3C-SiC in #216, point defect Mg$_{\mathrm{Si}}$, -2 charge state, 1 × 10²⁰ defects per cm³, excluding phonon scattering by free carriers; HSE06 (partly with r2SCAN force constants) + T-matrix and Boltzmann transport (remark: the same calculation in r2SCAN missed its lab check on dopants that give free carriers); mean phonon-defect scattering rate from the mass change alone (2 THz): 0.0012 ns⁻¹; mean phonon-defect scattering rate from the mass change alone (3 THz): 0.0064 ns⁻¹; mean phonon-defect scattering rate from the mass change alone (4 THz): 0.022 ns⁻¹; mean phonon-defect scattering rate from the mass change alone (6 THz): 0.14 ns⁻¹; mean phonon-defect scattering rate from the mass change alone (8 THz): 0.77 ns⁻¹; mean phonon-defect scattering rate from the mass change alone (12 THz): 4.7 ns⁻¹